* gaseous VH(vinyl)3, name: hydridotrivinylvanadium: G0W0@ωB97X-D3(BJ)//ωB97X-D3(BJ) (remark: not checked against measurements) binding energy of the occupied level numbered 13 from the HOMO, degenerate sets counted once 14.4 eV, binding energy of the occupied level numbered 14 from the HOMO, degenerate sets counted once 14.8 eV, binding energy of the occupied level numbered 15 from the HOMO, degenerate sets counted once 16.2 eV, binding energy of the occupied level numbered 16 from the HOMO, degenerate sets counted once 16.5 eV, binding energy of the occupied level numbered 17 from the HOMO, degenerate sets counted once 18.0 eV, binding energy of the occupied level numbered 18 from the HOMO, degenerate sets counted once 18.0 eV
* gaseous GaMe(iBu), name: isobutyl(methyl)gallium: G0W0@ωB97X-D3(BJ)//ωB97X-D3(BJ) (remark: not checked against measurements) binding energy of the occupied level numbered 13 from the HOMO, degenerate sets counted once 21.8 eV, binding energy of the occupied level numbered 14 from the HOMO, degenerate sets counted once 22.2 eV, binding energy of the occupied level numbered 15 from the HOMO, degenerate sets counted once 25.3 eV, binding energy of the occupied level numbered 16 from the HOMO, degenerate sets counted once 25.5 eV